| Crystal | Symmetry | Method | Electron effective mass m* [m0] |
|---|---|---|---|
| GaBiSe | P21/m | DFT-LDA | 0.18 |
| CsPSO₂ | Immm | DFT-LDA | 2.30 |
| CdZn₃SeTe₃ | R3m | r2SCAN meta-GGA | 0.11 |
| Ca2MgTeO6 | C2/m | OFR2 | 0.53 |